Computed values

Task: estimate the r2SCAN result for nickeline (NiAs) (P63/mmc) (at 4 GPa).
Answer: DOS within ~0.2 eV of EF 0.455 states/eV per atom and mean carrier speed at the Fermi energy 6.675 10⁵ m/s

Task: estimate the revPBE+SOC result for Ta2RhAl5 (P4/mmm).
Answer: DOS within ~0.2 eV of EF 0.568 states/eV per atom

Q: What does r2SCAN+rVV10 give for CuNi2Si (Fm-3m)?
A: The DOS within ~0.2 eV of EF is 0.496 states/eV per atom and the mean carrier speed at the Fermi energy is 6.330 10⁵ m/s.

Q: What does rev-vdW-DF2 give for TaAl2 (I4/mmm, tetragonal)?
A: The DOS within ~0.2 eV of EF is 0.680 states/eV per atom and the mean carrier speed at the Fermi energy is 5.185 10⁵ m/s.

Q: What does LDA give for Li2AuSn (F-43m) (at 8 GPa)?
A: The DOS within ~0.2 eV of EF is 0.223 states/eV per atom and the mean carrier speed at the Fermi energy is 11.36 10⁵ m/s.

Task: estimate the r2SCAN result for L12 Au3Pd (Pm-3m) (remark: doubtful).
Answer: DOS within ~0.2 eV of EF 0.334 states/eV per atom

Task: estimate the PBEsol result for CoMoSi4 (P4/mmm).
Answer: DOS within ~0.2 eV of EF 0.229 states/eV per atom, GH 132.4 GPa, VRH-averaged elastic modulus E 327.3 GPa, elastic constant C11 340.0 GPa, elastic constant C12 140.0 GPa and elastic constant C13 103.1 GPa

Q: What does TPSS give for rock-salt zirconium monoboride?
A: The DOS within ~0.2 eV of EF is 0.584 states/eV per atom and the mean carrier speed at the Fermi energy is 6.438 10⁵ m/s.

Task: estimate the PBEsol result for Li3Au (Fm-3m, cubic).
Answer: DOS within ~0.2 eV of EF 0.328 states/eV per atom, mean carrier speed at the Fermi energy 7.251 10⁵ m/s, GH 10.76 GPa, VRH-averaged elastic modulus E 29.45 GPa, elastic constant C11 39.34 GPa and elastic constant C12 35.96 GPa

Task: estimate the r2SCAN result for RuPtAgTi (F-43m, cubic).
Answer: DOS within ~0.2 eV of EF 0.864 states/eV per atom, mean carrier speed at the Fermi energy 3.072 10⁵ m/s, GH 37.60 GPa, VRH-averaged elastic modulus E 106.3 GPa, elastic constant C11 217.0 GPa and elastic constant C12 199.7 GPa

Task: estimate the r2SCAN+rVV10 result for antiperovskite Ni3InN.
Answer: DOS within ~0.2 eV of EF 0.314 states/eV per atom, intraband plasma frequency ωp (isotropic average) 3.063 eV and mean ρ0 × λ over crystal directions 20.51 10⁻¹⁶ Ω m²

Task: estimate the LDA result for NbSi2 (P6422) (on the lattice of CrSi2).
Answer: DOS within ~0.2 eV of EF 0.359 states/eV per atom

Task: estimate the LDA result for Heusler TiPd2Al.
Answer: DOS within ~0.2 eV of EF 0.842 states/eV per atom and mean carrier speed at the Fermi energy 3.003 10⁵ m/s

Task: estimate the r2SCAN result for titanium phosphide (P6_3/mmc, hexagonal).
Answer: DOS within ~0.2 eV of EF 0.694 states/eV per atom, intraband plasma frequency ωp (isotropic average) 3.974 eV, ab-plane unscreened plasma frequency 3.575 eV, intraband plasma frequency ωp (E ∥ c) 4.670 eV, mean ρ0 × λ over crystal directions 11.64 10⁻¹⁶ Ω m² and ρ0λ within the basal plane 14.24 10⁻¹⁶ Ω m²

Q: What does revPBE give for Li3Si (Pm-3m, cubic)?
A: The DOS within ~0.2 eV of EF is 0.518 states/eV per atom and the mean carrier speed at the Fermi energy is 6.459 10⁵ m/s.

Task: estimate the PBE result for PtCuAl3 (P3m1, trigonal).
Answer: DOS within ~0.2 eV of EF 0.207 states/eV per atom